{"compound": "surface step CH3C(C)C(CH)CH3* + O* → CH3C(C)C(C)CH3* + OH* on the (0001) face of ruthenium", "method": "rev-vdW-DF2", "remark": "this method missed its lab check", "barrier height from the separately adsorbed reactants [eV]": 1.51}
{"compound": "hydrogenation of the surface acac ligand to Hacac* by CH3OH*, leaving CH3O*, on Mo(321)", "system": "Hacac: acetylacetone (enol), acac: acetylacetonate", "method": "rev-vdW-DF2", "remark": "this method missed its lab check", "barrier height from the separately adsorbed reactants [eV]": 0.43}